formula  space group  system  method  remark  result  experiment
TiSe₂  Pnma  -  DFT-PBEsol  -  minimum optical phonon frequency ω_min at the Γ point (imaginary modes negative) 40.13 cm-1  -
ZrHfSe₃Te  P3m1  -  vdW-DF3-opt2  -  calculated energy band gap 0.00 eV  -
rutile SnO₂  P4₂/mnm  -3.6% biaxial strain in the (100) plane, other dimensions held  rigid-ion Morse (force field)  without LO-TO splitting  highest phonon wavenumber at q = 0 (without LO–TO splitting) 949 cm-1  unstrained SnO2 (rutile, P42/mnm): highest zone-centre phonon 776 cm⁻¹ (single crystal, B2g, Raman)
HfSr₂S₄  I4/mmm  -  PET-OMat-S (machine-learned potential)  -  GH 28.72 GPa; isotropic Young's modulus in the Voigt–Reuss–Hill (VRH) scheme 74.48 GPa; elastic stiffness constant C11 124.5 GPa; elastic stiffness constant C12 23.36 GPa; elastic stiffness constant C13 34.80 GPa; elastic stiffness constant C33 114.0 GPa  -
Li2PbSe3  Imm2  -  DFT-PBEsol  without LO-TO splitting  highest phonon wavenumber at q = 0 (without LO–TO splitting) 371 cm-1  -
AlCuNb₂  I4/mmm  -  DFT-PBEsol  -  minimum optical phonon frequency ω_min at the Γ point (imaginary modes negative) 155.0 cm-1  -
Rh₃Zr₂Y  P4/mmm  -  DFT-r2SCAN  doubtful  density of electronic states g(E) within roughly 0.2 eV on either side of the Fermi level 0.848 states/eV per atom  -
SrBa₅Te₂Se₄  C2/m  -  DFT-HSE06  -  average Te-site bond length (6 nearest neighbors) 3.466 Å  -
C₂HgN₂Te₂  P2₁/c  -  DFT (LDA)  -  electron effective mass m* 1.01 m_0  -
Al₄AgNi₂Co  P4/mmm  -  SCAN  -  V/N 12.4 Å3/atom  -
Cd₂Hg₂S₃Se  P3m1  -  PET-OMat-S (machine-learned potential)  -  V/N 27.5 Å3/atom  -
IrNaCs₂F₆  Fm-3m  -  DFT-PBEsol  -  minimum optical phonon frequency ω_min at the Γ point (imaginary modes negative) 69.09 cm-1; Tr(κL)/3 at 300 K 1.314 W/(m·K); average lattice thermal conductivity of the isotopically pure crystal at 300 K 1.314 W/(m·K)  -